{"compound": "WFr2OCl5 (100)", "space_group": "I4mm, tetragonal", "system": "14.3 Å thick", "method": "HISS", "electron work function [eV]": 4.9}
{"compound": "Ni4YSb2 (100)", "space_group": "P42/mnm, tetragonal", "system": "11.1 Å thick", "method": "optB86b-vdW", "remark": "doubtful: the cells may differ in a second way, such as a distortion that only some of them made, so their differences needn't come from the stated change", "electron work function [eV]": 4.2}
{"compound": "In7Pd2Ca (100)", "space_group": "I4/mmm, tetragonal", "system": "4.6 Å thick", "method": "DFT (PBEsol)", "electron work function [eV]": 3.9}
{"compound": "MoTiSe4", "space_group": "C2/m, monoclinic", "system": "two-dimensional structure, N = 2 layers", "method": "r2SCAN+rVV10", "electron work function [eV]": 5.9}
{"compound": "Ta3Zr2Ge4 (010)", "space_group": "P21/c, monoclinic", "system": "3.5 Å thick", "method": "hybrid DFT (HSE06)", "electron work function [eV]": 4.1}
{"compound": "VMnYSi2 (100)", "space_group": "I-4m2, tetragonal", "system": "7.6 Å thick", "method": "DFT (r2SCAN)", "remark": "doubtful", "electron work function [eV]": 4.1}
{"compound": "Ru2SrGe2 (100)", "space_group": "I4/mmm, tetragonal", "system": "6.4 Å thick", "method": "DFT (PBEsol)", "electron work function [eV]": 4.0}
{"compound": "CuSrGe (11-20)", "space_group": "P-6m2, hexagonal", "system": "6.2 Å thick", "method": "DFT (PBEsol)", "electron work function [eV]": 3.3}
{"compound": "Ge5Si3C2", "space_group": "Imm2", "system": "(100) surface, 7.2 Å film", "method": "DFT (LDA)", "electron work function [eV]": 4.5}
{"compound": "Sc3FeC4", "space_group": "Immm", "system": "(010) surface, 8.6 Å film", "method": "DFT (r2SCAN)", "electron work function [eV]": 4.0}
{"compound": "Ir2PdSn4", "space_group": "R-3m", "system": "(10-11) surface, 10.8 Å film", "method": "vdW-DF", "electron work function [eV]": 4.2}
{"compound": "Ni4Co (110)", "space_group": "I4/m, tetragonal", "system": "7.8 Å thick", "method": "TM", "electron work function [eV]": 4.5}
{"compound": "Ni5Pt4Mn (110)", "space_group": "P4/m, tetragonal", "system": "8.4 Å thick", "method": "vdW-DF-cx", "electron work function [eV]": 4.6}
{"compound": "TiNbSi4", "space_group": "C2/m", "system": "(100) surface, 6.8 Å film", "method": "hybrid DFT (HSE06)", "electron work function [eV]": 4.3}
{"compound": "Y8IrZn2", "space_group": "C2/m", "system": "(100) surface, 8.4 Å film", "method": "vdW-DF3-opt1", "electron work function [eV]": 3.3}
{"compound": "Sn5NiY3 (10-10)", "space_group": "P-62m, hexagonal", "system": "6.6 Å thick", "method": "DFT (LDA)", "electron work function [eV]": 3.4}
{"compound": "SrPtGa3", "space_group": "I4mm", "system": "(100) surface, 13.1 Å film", "method": "DFT (r2SCAN)", "electron work function [eV]": 3.8}
{"compound": "MgSn2Sb2", "space_group": "Cmc21", "system": "(100) surface, 7.1 Å film", "method": "DFT (PBEsol)", "electron work function [eV]": 4.2}
{"compound": "CuUGe (11-20)", "space_group": "P-6m2, hexagonal", "system": "4.1 Å thick", "method": "hybrid DFT (HSE06)", "remark": "doubtful", "electron work function [eV]": 4.2}
{"compound": "AlCuAg2Sc4 (11-20)", "space_group": "R-3m, rhombohedral", "system": "11.8 Å thick", "method": "r2SCAN+D3(BJ)-ATM", "electron work function [eV]": 3.7}
{"compound": "Pt3Co8 (100)", "space_group": "C2/m, monoclinic", "system": "3.9 Å thick", "method": "DFT (PBEsol)", "electron work function [eV]": 4.8}
{"compound": "platinum monoboride (100)", "space_group": "I4/mmm, tetragonal", "system": "7.6 Å thick", "method": "DFT (r2SCAN)", "electron work function [eV]": 5.1}
{"compound": "CuNiLaSi2 (100)", "space_group": "P4/nmm, tetragonal", "system": "6.1 Å thick", "method": "DFT (LDA)", "electron work function [eV]": 4.0}
{"compound": "AlZnBaSi2 (100)", "space_group": "I-4m2, tetragonal", "system": "8.9 Å thick", "method": "DFT (r2SCAN)", "electron work function [eV]": 3.4}
{"compound": "Al2IrSc (001)", "space_group": "Cmcm, orthorhombic", "system": "3.5 Å thick", "method": "DFT (PBEsol)", "electron work function [eV]": 3.6}
{"compound": "CuPt3Sc3Ge2 (10-10)", "space_group": "P-62m, hexagonal", "system": "5.7 Å thick", "method": "hybrid DFT (HSE06)", "electron work function [eV]": 3.9}
{"compound": "SnGeTe2", "space_group": "Fdd2", "system": "(100) surface, 6.5 Å film", "method": "DFT (PBEsol)", "remark": "doubtful", "electron work function [eV]": 4.5}
{"compound": "Rh4WMg3 (100)", "space_group": "I4/mmm, tetragonal", "system": "10.9 Å thick", "method": "DFT (r2SCAN)", "electron work function [eV]": 4.4}
{"compound": "Co3Fe2", "system": "slab model of the (0001) surface, film thickness ~8 Å, {111}-oriented with respect to the parent cubic axes, Pd in place of the outermost Co", "method": "hybrid DFT (HSE06)", "remark": "doubtful: the result may owe much to the strain of another method's geometry", "electron work function [eV]": 4.3}
{"compound": "KCrOsO6", "space_group": "P312", "system": "(11-20) surface, 10.2 Å film", "method": "DFT (LDA)", "remark": "not the ground state; doubtful", "electron work function [eV]": 5.6}
{"compound": "MnAl2", "space_group": "Fddd", "system": "(010) surface, 5.9 Å film", "method": "DFT (r2SCAN)", "remark": "doubtful", "electron work function [eV]": 4.7}
{"compound": "TaSiP (100)", "space_group": "P4/nmm, tetragonal", "system": "8.5 Å thick", "method": "mBEEF", "electron work function [eV]": 4.8}